Within GFN1-xTB (tight binding), SnSi4Ge5 (Cm) (-3% uniaxial strain along [001], other dimensions held) is found to have a theoretical bandgap energy of 0.2 eV. Within mBJ, lead zirconate titanate 50/50 (Pmm2) (+3.6% biaxial strain in the (001) plane) is found to have a theoretical bandgap energy of 2.9 eV. AuCu3-type LaBi3 was studied in TPSS (remark: without LO-TO splitting), where its maximum zone-center phonon frequency (no LO-TO splitting) equals 102 1/cm. Within r2SCAN meta-GGA, PbHF (F-43m) is found to have a theoretical bandgap energy of 0.4 eV.